Computed values

## InPd2Ca6 (Immm)
r2SCAN results
magnetisation: 0.030 T
spin polarisation at Fermi level: -33 %

## FeCsO4 (Pnma)
r2SCAN+U results
magnetisation: 0.10 T